Calculations on a Ga atom (bonded to 5 O at 1.89 to 2.04 Å) (the lower in coupling of 2 such) in am-Ga2O3 (quenched structure 3, no defects) with HSE06 on r²SCAN geometries (remark: such values missed their lab check; a learned potential made the glass) yield a quadrupole interaction constant C_Q of the ⁷¹Ga nucleus of 17.4 MHz.
With HSE06 on r²SCAN geometries, we obtain for a Ga atom (bonded to 4 O; 3.36 Å from the defect) at interstitial H (charge -1; as H on metal; nearest metals Zn at 1.7 Å, In at 1.9 Å, Zn at 2.6 Å, Zn at 3.4 Å and Ga at 3.4 Å) in am-InGaZnO4 (remark: such values missed their lab check; a learned potential made the glass; usually not the lowest form at this charge) a quadrupole interaction constant C_Q of the ⁷¹Ga nucleus of 23.6 MHz.
With HSE06 on r²SCAN geometries, we obtain for a Ga atom (bonded to 4 O; 2.20 Å from the defect) at interstitial H (charge +1; as a hydroxyl; nearest metals Ga at 2.2 Å, Ga at 2.3 Å, Ga at 2.6 Å, Ga at 2.8 Å and Ga at 3.4 Å) in amorphous Ga-Zn mixed oxide with a molar Ga-to-Zn ratio of 2:1 (remark: such values missed their lab check; a learned potential made the glass) a quadrupole interaction constant C_Q of the ⁷¹Ga nucleus of -16.8 MHz.
With LAK on r²SCAN geometries, we obtain for a Ga atom (bonded to 4 O at 1.84 to 1.87 Å) (the higher in coupling of 2 such) in amorphous Ga-Zn oxide (Ga:Zn = 5:1) (defect-free, quenched sample 2) (remark: such values missed their lab check; a learned potential made the glass) a quadrupole interaction constant C_Q of the ⁷¹Ga nucleus of 13.4 MHz.